According to r²SCAN, tetragonal Rh2TaGa (space group #139) has a field gradient Vzz (Rh) of -2.77 ×10²¹ V/m², a field gradient's asymmetry (Rh) of 0.00, a field gradient Vzz (Ta) of -6.29 ×10²¹ V/m², a field gradient's asymmetry (Ta) of 0.00, a quadrupole coupling size (Ta) of 482 MHz and a highest NQR line (Ta) of 103 MHz.
According to r²SCAN+U, orthorhombic ZnFeSiO4 (space group #63) has a field gradient Vzz (Si) of 0.78 ×10²¹ V/m² and a field gradient's asymmetry (Si) of 0.31.